Crystal; Space group; Theory; Result
Ni(H2PO2)2·6H2O; C2/c; r²SCAN+rVV10; "nearest-neighbour H–O distance 0.98 Å; nearest-neighbour H–P distance 1.40 Å; nearest-neighbour P–O distance 1.52 Å; nearest-neighbour Ni–O distance 2.02 Å"
Tl4VSe4; I-42m; r²SCAN+rVV10; "nearest-neighbour V–Se distance 2.36 Å; nearest-neighbour Tl–Se distance 2.95 Å"
C12H16N2O; P-1; r²SCAN+rVV10; "nearest-neighbour H–N distance 1.03 Å; nearest-neighbour C–H distance 1.08 Å; nearest-neighbour C–O distance 1.25 Å; nearest-neighbour C–N distance 1.34 Å; first-neighbor distance r(N–N) 1.39 Å"
AgGaAl; P3m1; DFT-r2SCAN; "nearest-neighbour Ag–Al distance 2.72 Å; nearest-neighbour Ga–Al distance 2.75 Å"